According to DD-PBE0 on HSE06 geometries, N at an interstitial site in sapphire (alumina) (charge +2, spin 1/2, about C1 symmetry, nucleus: Al with 6 O at 1.79 to 2.13 Å, 2.91 Å from the atom with the most spin) (remark: a lower, rearranged state exists; the isotropic part lacks core polarization) has an a_iso(²⁷Al) of 12.7 MHz and a b(²⁷Al) = (A∥ − A_iso)/2 of 1.79 MHz.

At the DD-PBE0 on HSE06 geometries level, C on Al's site in wurtzite AlN (P63mc) (charge +2, spin 1/2, about Cs symmetry, nucleus: Al with 4 N at 1.87 to 1.90 Å, 1.9 Å from the atom with the most spin) (remark: the isotropic part lacks core polarization) shows an a_iso(²⁷Al) of -24.8 MHz and a b(²⁷Al) = (A∥ − A_iso)/2 of 1.43 MHz.